{"formula": "Ga4P4SZn", "sg": "R3m", "case": "+0.5% isotropic strain within the (11-20) plane", "xc": "DFT-PBEsol", "calculated smallest valence-to-conduction band gap at the same k-point [eV]": 1.456}